formula & symmetry & case & method & volume per atom [Å3/atom] \\
\hline
Ta-Fe-Ni-Ga compound TaFeNiGa & I$\bar{4}$m2 & - & r²SCAN & 13.1 \\
BaLa$_{3}$N$_{3}$O$_{3}$Sr$_{2}$ & Cm & - & MACE-MPA-0+D3(BJ) (machine-learned potential) & 18.4 \\
Hg$_{3}$S$_{5}$Se$_{3}$Zn$_{5}$ & P3m1 & +1.2% biaxial strain parallel to (0001) & PBEsol & 22.9 \\
Ca-Cu-Au-Ga compound Ca$_{4}$Cu$_{3}$AuGa$_{2}$ & Cm & - & r²SCAN & 21.1 \\
La-Cu-Sn compound LaCu$_{2}$Sn$_{3}$ & P6/mmm & - & optB86b-vdW & 22.6 \\
Pt-Al compound PtAl$_{3}$ & Pmmn & - & LDA & 15.3 \\
zirconium titanium oxide (ZrTi$_{5}$O$_{6}$) & P$\bar{6}$2m & - & PBEsol & 10.4 \\
AsB$_{3}$In$_{2}$P$_{4}$ & R3m & - & PBEsol & 16.7 \\
copper gallium tin oxide (CuGaSn$_{2}$O$_{6}$) & R3 & - & r²SCAN+rVV10 & 11.2 \\
nickel copper telluride (NiCuTe) & F$\bar{4}$3m & -3% biaxial strain parallel to (001) & HSE06 & 16.3 \\
Zr-Ag-Zn compound ZrAgZn & P$\bar{6}$m2 & - & PET-OMAD-S (machine-learned potential) & 17.2 \\
potassium zinc antimonide (K$_{4}$ZnSb$_{2}$) & R$\bar{3}$m & +1% biaxial strain parallel to (10$\bar{1}$0) & PBEsol & 42.2 \\
Ba$_{2}$OS$_{3}$Sn & Immm & - & MS-PBEl & 24.9 \\
lithium iron fluoride (LiFeF$_{4}$) & Cmmm & uniaxial [100] strain of +1.6% & PBEsol & 11.0 \\
CuO$_{2}$P & I$\bar{4}$2d & - & MS0 & 11.5 \\
Cd$_{6}$S$_{3}$Se$_{2}$Te & P3m1 & - & PBEsol & 27.3 \\